HSE run on diamond cubic Si (space group Fd-3m), N on Si's site next to Sn on Si's site, charge 0, spin 1/2, about C3v symmetry, nucleus: Si with 1 N at 1.87 Å and 3 Si at 2.36 to 2.43 Å, 3.61 Å from the atom with the most spin, mean of 3 alike finished: spin density integrated over the atom's Voronoi cell = 0.029 electrons, p-orbital spin population in the atom's PAW sphere = 0.004 electrons, d-orbital spin population in the atom's PAW sphere = 0.001 electrons
r2SCAN on HSE06 geometries run on 3C-SiC (space group F-43m), vacancy of Si, 3C polytype, charge +1, spin 1/2, about C2v symmetry, nucleus: C with 4 Si at 1.88 to 1.89 Å, 2.93 Å from the atom with the most spin, mean of 2 alike (remark: a lower, rearranged state exists; the state is in doubt; may be spin-contaminated) finished: spin density integrated over the atom's Voronoi cell = 0.042 electrons